Calculated properties

[r2SCAN meta-GGA] GaN (space group P63mc), wurtzite structure, in compression along [2-1-10], other stresses relaxed: true compressive stress (at 0.8% compressive strain) = 2.42 GPa, true compressive stress (at 2% compressive strain) = 6.21 GPa, true compressive stress (at 4% compressive strain) = 13.1 GPa, true compressive stress (at 6% compressive strain) = 20.5 GPa, true compressive stress (at 8% compressive strain) = 28.5 GPa, true compressive stress (at 10% compressive strain) = 37.3 GPa
[RPBE] Ge (space group Fd-3m), compressed along the [100] axis, cell otherwise free to relax: true compressive stress (at 0.8% compressive strain) = 0.62 GPa, true compressive stress (at 2% compressive strain) = 1.60 GPa, true compressive stress (at 4% compressive strain) = 3.14 GPa, true compressive stress (at 6% compressive strain) = 4.57 GPa, true compressive stress (at 8% compressive strain) = 5.84 GPa, true compressive stress (at 10% compressive strain) = 6.81 GPa
[GGA-PBEsol] AlNi (space group Pm-3m), compressed along the [100] axis, cell otherwise free to relax (remark: past the first instability in r2SCAN): true compressive stress (at 12% compressive strain) = 27.2 GPa, true compressive stress (at 14% compressive strain) = 37.4 GPa, true compressive stress (at 16% compressive strain) = 50.2 GPa, true compressive stress (at 18% compressive strain) = 65.7 GPa, true compressive stress (at 20% compressive strain) = 83.9 GPa, true compressive stress (at 22% compressive strain) = 104.8 GPa
[GGA-PBEsol] NbLiO3 (space group R3c), structure type LiNbO3, compressive load ∥ [10-10], other σ_ij = 0: true compressive stress (at 0.8% compressive strain) = 1.34 GPa, true compressive stress (at 2% compressive strain) = 3.55 GPa, true compressive stress (at 4% compressive strain) = 7.45 GPa, true compressive stress (at 6% compressive strain) = 11.6 GPa, true compressive stress (at 8% compressive strain) = 16.0 GPa, true compressive stress (at 10% compressive strain) = 20.6 GPa